Computed values

With DFT (PBE), we obtain for the (001) surface of La3Tl5 [Cmcm] a specific surface energy of 0.73 J/m^2.